Formula, Symmetry, System, Method, Remark, Result, experiment
orthorhombic perovskite barium metatitanate, -, "Ru replacing Ti, 1 of 6 replaced", MACE-MPA-0+D3(BJ) (machine-learned potential), -, substitution energy 6.76 eV, -
cubic WMnFeAl, F-43m, -, r²SCAN, -, B0 265 GPa, -
hexagonal Zr3Ir2PdAl3, P-62m, -, MACE-MPA-0 (machine-learned potential), -, c44 90.05 GPa; ν_VRH 0.364; aggregate compressional wave velocity VP 5.008 km s⁻¹; transverse acoustic velocity vT in polycrystalline form 2.313 km s⁻¹; Debye temperature (elastic) 299.1 K, -
V4W5, I4/mmm, "neutral W-on-V antisite, 27-atom cell", HISS, -, average DOS within approximately ±0.4 eV of the Fermi level 0.608 states/eV per atom, -
tetragonal VPd, P4/nmm, "(001) surface, film 5.9 angstroms in thickness", r²SCAN, -, work function Φ 4.83 eV, -
Ni (nickel), -, -, GGA-PBEsol, -, lattice parameter a 3.461 Å; density ρ 9.405 g/cm3; mean nearest-neighbor separation 2.447 Å; minimum nearest-neighbour distance 2.447 Å, "a = 3.52 Å (fcc, 298 K), density = 8.902 g/cm³ (99.95% pure)"
NiAuSnSb, P3m1, "(11-20) surface, 6.2 Å film", HISS+SOC, doubtful: it includes the strain energy of another functional's geometry, surface energy 0.93 J/m2, -
monoclinic Pd8AgZn2, C2/m, "(100) surface, film 19.6 angstroms in thickness", optPBE-vdW, doubtful: it includes the strain energy of another functional's geometry, surface energy 1.54 J/m2, -
rhombohedral ScPt3Ga3, R-3, "(0001) surface, film 11.7 angstroms in thickness", GGA-PBEsol, -, average DOS within approximately ±0.2 eV of the Fermi level 0.285 states/eV per atom, -
trigonal TiNiAl2, P3m1, "(11-20) surface, film 5.6 angstroms in thickness", r²SCAN, -, mean nearest-neighbor separation 2.444 Å; slab thickness between the outermost nuclei 4.341 Å; minimum nearest-neighbour distance 2.316 Å, -
trigonal CsFeMo2O8, P-3, "neutral O monovacancy (4-fold site), 36 atoms/cell", r²SCAN, not the ground state, calculated HOMO-LUMO energy gap ΔEHL 0.000 eV, -
monoclinic BeCdHgTe3, Cm, -, r²SCAN, -, enthalpy of formation -0.38 eV/atom, -